| Formula | System | Method | Remark | Result |
|---|---|---|---|---|
| amorphous SiO2 with a surface OH density of 4.1 nm⁻² | band of the antisymmetric C-H stretch of CH3 bonded to O (4 modes per cell) at the reacting site after the step O-H* + Si(nPr)(OMe)3 → O-Si(nPr)(OMe)2* + MeOH, simulation cell of 1.5 nm² | DFT (PBEsol) | one small patch, and a learned potential made the glass; the product may have lower forms | mean length of the stretching bonds 1.103 Å |
| (100)-oriented TiO2/HfO2 superlattice in the rutile structure | 3/1 cation-layer stacking, stress-free, P2 symmetry, ideal rutile axes | DFT (PBEsol) | not checked against measurements; the cell is polar, so this may be a frozen ferroelectric's response; undoped rutile TiO2 comes out much too soft | ionic polarization from formal charges 22.2 μC/cm² |
| orthorhombic HfO2(100) on amorphous Al2O3 | O atom (bonded to 3 Al at 1.83 to 1.92 Å and 1 Hf at 2.38 Å; 0.8 Å into the amorphous Al2O3 from the interface) in a stack | HSE06 ΔSCF | atoms' shifts narrowly missed their lab check; one small model of the interface; the band offset between the layers probably has the wrong sign | core-level O 1s binding-energy shift (relative to the mean line inside the orthorhombic HfO2) 0.84 eV |
| the aqueous conversion of [Ni(C2H3O2)(H2O)5]⁺ (octahedral, triplet, ligand bound by 1 carboxyl O) to [Ni(C2H3O2)(H2O)4]⁺ (octahedral, triplet, ligand bound by 2 carboxyl O) | balanced by liquid water; ligand, in any protonation state: acetate | ωB97M-V/SMD//B3LYP-D4 with no outer waters | not checked against measurements | standard Gibbs energy change at 25 °C 4.4 kJ/mol |